OsIn<sub>2</sub>Ga(111) slab (P4<sub>2</sub>/mnm) / r2SCAN+rVV10 (remark: may be polar) / γ<sub>surf</sub>: 1.41 J/m^2
KTaW<sub>2</sub>Te<sub>3</sub>(10-2) slab (P2<sub>1</sub>/m) / r2SCAN+rVV10 / γ<sub>surf</sub>: 0.31 J/m^2
inverse perovskite Sr<sub>3</sub>SnO(100) slab / r2SCAN+rVV10 / γ<sub>surf</sub>: 0.98 J/m^2
alpha-ZrSi (Pnma), (001) surface / DFT-PBEsol / γ<sub>surf</sub>: 2.07 J/m^2
RbTe<sub>3</sub>(100) slab (Cmcm) / r2SCAN+rVV10 / γ<sub>surf</sub>: 0.24 J/m^2
CHP(01-18) slab (R3m) / r2SCAN+rVV10 (remark: may be polar) / γ<sub>surf</sub>: 0.99 J/m^2
Ta3AlSi5 (C2), (201) surface / DFT-PBEsol / γ<sub>surf</sub>: 2.30 J/m^2
LiScNbAl (F-43m), (100) surface / DFT-r2SCAN / γ<sub>surf</sub>: 1.58 J/m^2
PdReN2 (P63/mmc), (10-13) surface / DFT-r2SCAN / γ<sub>surf</sub>: 2.56 J/m^2
Ca<sub>7</sub>PbCu<sub>8</sub>O<sub>16</sub>(211) slab (P4/mmm) / DFT-r2SCAN / γ<sub>surf</sub>: 1.18 J/m^2
Li<sub>2</sub>FeAlO<sub>4</sub>(100) slab (Pc) / r2SCAN+U (remark: may be polar) / γ<sub>surf</sub>: 1.63 J/m^2
MgNiIr5CdB2 (P2/m), (20-1) surface, no spin / DFT-r2SCAN / γ<sub>surf</sub>: 2.03 J/m^2